Computed values

[hybrid DFT (HSE06)] Mg₃CdSSeTe₂ in Cm: electron band mass = 0.22 m0
[DFT (PBEsol)] Sc4Cu4O4SSe3 in P4mm (remark: doubtful): hole conductivity effective mass (directional harmonic mean) = 0.551 m0
[r2SCANh] Al5P3As2 in R3m: calculated lowest direct bandgap = 3.239 eV
[DFT (r2SCAN)] TaNb3As2P2 in Cm (remark: without LO-TO splitting): highest optical phonon frequency at Γ = 384 cm-1